DFT results

At the r2SCAN level, Ga on Si's site next to interstitial H in alpha-quartz SiO2 [P3221] (charge 0, atom: O with 1 Si at 1.59 Å and 1 Ga at 1.77 Å, 1.8 Å from the defect) shows a net Bader charge on O in the ground state of -1.48 e and a Bader charge difference Δq of O (defective minus pristine crystal) of 0.15 e.